{"formula": "Ta3V7Si6", "sg": "Cm", "xc": "r²SCAN", "average surface energy γ_avg of the Wulff particle [J/m^2]": 2.568, "equilibrium morphology flatness": 1.13, "Wulff shape elongation": 1.01, "sphericity Ψ of the equilibrium particle shape": 0.97, "formation energy of a 5-nanometer particle [eV atom⁻¹]": -0.340}
{"formula": "rhombohedral Mn3Co3Ga2", "sg": "R3m, no. 160", "xc": "r²SCAN", "average surface energy γ_avg of the Wulff particle [J/m^2]": 2.10, "equilibrium morphology flatness": 1, "Wulff shape elongation": 1, "sphericity Ψ of the equilibrium particle shape": 0.96, "formation energy of a 5-nanometer particle [eV atom⁻¹]": -0.057}
{"formula": "rhombohedral TiVC2", "sg": "R-3m, no. 166", "xc": "GGA-PBEsol", "average surface energy γ_avg of the Wulff particle [J/m^2]": 1.65, "largest {hkl} Wulff area fraction [%]": 100, "equilibrium morphology flatness": 1, "Wulff shape elongation": 1, "sphericity Ψ of the equilibrium particle shape": 0.81, "formation energy of a 5-nanometer particle [eV atom⁻¹]": -0.588}
{"formula": "monoclinic Zr2V3Si4", "sg": "P21/c, no. 14", "case": "face: (1 0 0)", "xc": "r²SCAN", "average surface energy γ_avg of the Wulff particle [J/m^2]": 2.29, "largest {hkl} Wulff area fraction [%]": 19, "equilibrium morphology flatness": 1.08, "Wulff shape elongation": 1.02, "sphericity Ψ of the equilibrium particle shape": 0.96, "formation energy of a 5-nanometer particle [eV atom⁻¹]": -0.567}
{"formula": "Sn5SbTe4", "sg": "R-3m", "xc": "r²SCAN+rVV10", "average surface energy γ_avg of the Wulff particle [J/m^2]": 0.41, "largest {hkl} Wulff area fraction [%]": 22, "equilibrium morphology flatness": 1.01, "Wulff shape elongation": 1, "sphericity Ψ of the equilibrium particle shape": 0.96, "formation energy of a 5-nanometer particle [eV atom⁻¹]": -0.117}
{"formula": "orthorhombic Ca2Cu3Zn2", "sg": "Cmcm, no. 63", "xc": "r²SCAN+rVV10", "average surface energy γ_avg of the Wulff particle [J/m^2]": 1.09, "largest {hkl} Wulff area fraction [%]": 36, "equilibrium morphology flatness": 1.013, "Wulff shape elongation": 1.03, "sphericity Ψ of the equilibrium particle shape": 0.96, "formation energy of a 5-nanometer particle [eV atom⁻¹]": 0.014}
{"formula": "tetragonal AgGaTe2 (silver gallium ditelluride)", "sg": "I-42d, no. 122", "case": "face: (0 0 1)", "xc": "r²SCAN", "average surface energy γ_avg of the Wulff particle [J/m^2]": 0.30, "largest {hkl} Wulff area fraction [%]": 44, "equilibrium morphology flatness": 1, "Wulff shape elongation": 1.16, "sphericity Ψ of the equilibrium particle shape": 0.92, "formation energy of a 5-nanometer particle [eV atom⁻¹]": -0.265}
{"formula": "In2Ta2NbS6", "sg": "P-62m", "xc": "r²SCAN+rVV10", "average surface energy γ_avg of the Wulff particle [J/m^2]": 0.45, "largest {hkl} Wulff area fraction [%]": 63, "equilibrium morphology flatness": 4.765, "Wulff shape elongation": 1, "formation energy of a 5-nanometer particle [eV atom⁻¹]": -0.976}